{"compound": "VIr5", "space_group": "Cmmm", "system": "(100) surface, 7.6 Å film", "method": "PBEsol", "D(E) averaged from about 0.2 eV below to about 0.2 eV above EF [states/eV per atom]": 1.129}
{"compound": "orthorhombic yttrium indate", "system": "Ga atom occupying an In lattice site, dopant: Ga, 25%", "method": "HSE06", "cell parameter a [Å]": 5.722, "b-axis length [Å]": 8.030, "unit-cell parameter c [Å]": 5.400, "mean distance between the dopant and its 6 nearest neighbours [Å]": 2.022, "atomic volume change ΔΩ/Ω0 [%]": -3.652}
{"compound": "TiIr2RhAl4(11-20) surface", "space_group": "R-3m, No. 166", "system": "6.4 Å thin film", "method": "r2SCAN", "remark": "not the ground state", "WF [eV]": 4.66}
{"compound": "Ni5Si(001) surface", "space_group": "Pmmn, No. 59", "system": "9.8 Å thin film", "method": "HSE06", "remark": "doubtful: the cells may be in different spin or electronic states, so their differences needn't come from the stated change", "net magnetization [Bohr magnetons per atom]": 0.51}
{"compound": "Hf2Si (dihafnium silicide)", "space_group": "I4/mcm, No. 140", "system": "(100) surface, 9.8 Å thin film", "method": "HISS", "WF [eV]": 2.77}
{"compound": "Rh4Co6NiRu", "space_group": "P-1, No. 2", "method": "r2SCAN", "remark": "doubtful", "B0 [GPa]": 222}
{"compound": "Cr (elemental chromium)", "space_group": "Pm-3n, No. 223", "system": "Ti on a lattice site (14-fold site), sublattice concentration 1/32", "method": "PBEsol", "substitution energy E_sub [eV]": 0.18}
{"compound": "Au5Ag(10-10) surface", "space_group": "P-62m, No. 189", "system": "8.6 Å thin film", "method": "SevenNet-0 (machine-learned potential)", "specific surface energy [J/m^2]": 0.86}
{"compound": "Cd2Sn2As3Sb", "space_group": "P1, No. 1", "method": "PET-MAD-S 1.6+D3(BJ) (machine-learned potential)", "mean atomic volume [Å³/atom]": 29.4}
{"compound": "Ti4TaV3Si8", "space_group": "Pmm2, No. 25", "method": "r2SCAN", "cell parameter a [Å]": 3.469, "b-axis length [Å]": 7.453, "unit-cell parameter c [Å]": 8.667}
{"compound": "ordered W0.625Mo0.375(10-10) surface", "space_group": "R32, No. 155", "system": "8.2 Å thin film", "method": "r2SCAN", "WF [eV]": 4.43}
{"compound": "CuAgIn2Te4", "space_group": "Pm, No. 6", "method": "SG4", "D(E) averaged from about 0.4 eV below to about 0.4 eV above EF [states/eV per atom]": 0.179}
{"compound": "Ru3Co6Cu5", "space_group": "P3m1", "method": "r2SCAN", "remark": "doubtful", "C44 [GPa]": 66.03, "Hill-averaged Poisson ratio": 0.327}
{"compound": "Sc4Al2As5Se", "space_group": "P1, No. 1", "method": "PBEsol", "mean atomic volume [Å³/atom]": 19.5}
{"compound": "Ba2SrGe6", "space_group": "Immm", "system": "(100) surface, 4.7 Å film", "method": "r2SCAN", "specific surface energy [J/m^2]": 0.65}
{"compound": "CrCu7", "space_group": "Fm-3m, No. 225", "system": "Fe atom occupying a Cr lattice site, sublattice concentration 1/4", "method": "r2SCAN", "D(E) averaged from about 0.4 eV below to about 0.4 eV above EF [states/eV per atom]": 0.385, "near-EF spin polarization [%]": -25.75, "total magnetization of the cell [μ_B]": 15.6, "highest spin moment of any atom [μ_B]": 3.565}
{"compound": "SrAuZnSi2(100) surface", "space_group": "I-4m2, No. 119", "system": "4.3 Å thin film", "method": "HSE06", "theoretical E_gap [eV]": 0.00}
{"compound": "ZnPSeS2", "space_group": "C2/m, No. 12", "system": "2D sheet, number of layers: 1", "method": "r2SCAN+D4", "energy of cleavage [J/m^2]": 0.23}
{"compound": "TeO2 (tellurium(IV) oxide)", "space_group": "C2/c, No. 15", "system": "Sc atom occupying a Te lattice site, sublattice concentration 1/8", "method": "r2SCAN", "remark": "doubtful: it includes the strain energy of another functional's geometry", "substitution energy E_sub [eV]": -4.49}
{"compound": "AgGe2As3", "space_group": "Cc, No. 9", "method": "SevenNet-0 (machine-learned potential)", "B0 [GPa]": 52}
{"compound": "BaMnF6", "space_group": "R-3m, No. 166", "method": "AM05", "net magnetization [Bohr magnetons per atom]": 0.38}
{"compound": "Heusler ScCu2Ga", "space_group": "Fm-3m", "system": "(110) surface, 4.3 Å film", "method": "r2SCAN", "specific surface energy [J/m^2]": 1.42}
{"compound": "C38-type manganese aluminum germanide", "system": "Pd atom occupying a Mn lattice site, sublattice concentration 1/8", "method": "PBEsol", "D(E) averaged from about 0.4 eV below to about 0.4 eV above EF [states/eV per atom]": 0.561, "near-EF spin polarization [%]": -34.60, "total magnetization of the cell [μ_B]": 10.91, "highest spin moment of any atom [μ_B]": 1.700}
{"compound": "MgMnRhPt", "space_group": "F-43m", "method": "PBEsol+SOC", "theoretical E_gap [eV]": 0.00}
{"compound": "AgInGeS4", "space_group": "I-4, No. 82", "system": "Sn atom occupying an In lattice site, sublattice concentration 1/5", "method": "HISS", "theoretical maximum gap around the Fermi energy [eV]": 1.493, "theoretical energy of the lowest unoccupied state relative to the highest occupied state [eV]": 0.754, "total magnetization of the cell [μ_B]": 1, "highest spin moment of any atom [μ_B]": 0.179}
{"compound": "PtPd3Bi8", "space_group": "R-3, No. 148", "method": "r2SCAN+SOC", "D(E) averaged from about 0.4 eV below to about 0.4 eV above EF [states/eV per atom]": 0.442}
{"compound": "Ta2NbW4", "space_group": "Cm", "system": "Hf substituting for Ta (8-fold site), 1 in 8", "method": "MS-B86bl", "remark": "doubtful: it includes the strain energy of another functional's geometry", "substitution energy E_sub [eV]": 0.66}
{"compound": "Sc3CoZn2", "space_group": "P4/mmm, No. 123", "method": "r2SCAN", "mean atomic volume [Å³/atom]": 17.6}
{"compound": "BaRh2In", "space_group": "R-3m, No. 166", "method": "PBEsol", "D(E) averaged from about 0.4 eV below to about 0.4 eV above EF [states/eV per atom]": 0.725}
{"compound": "Ba2Au3CuAs4", "space_group": "C222, No. 21", "system": "Sb atom occupying an As lattice site (site 3 of 3), sublattice concentration 1/12", "method": "PBEsol", "substitution energy E_sub [eV]": -0.10}
{"compound": "ZrPdSb", "space_group": "Pnma", "system": "(001) surface, 7.9 Å film", "method": "r2SCAN+SOC", "D(E) averaged from about 0.2 eV below to about 0.2 eV above EF [states/eV per atom]": 0.688}
{"compound": "Fe2Pd3Au(110) surface", "space_group": "P4/mmm, No. 123", "system": "7.7 Å thin film", "method": "PBEsol", "net magnetization [Bohr magnetons per atom]": 1.17}